Computed values

Ba2Ni3As4 (No. 69)
functional: r2SCAN
volume: 22.8 Å³/atom

Na3Fe2Cl8 (C2/m)
functional: r2SCAN+U+rVV10
site moments (Fe): 3.74 μB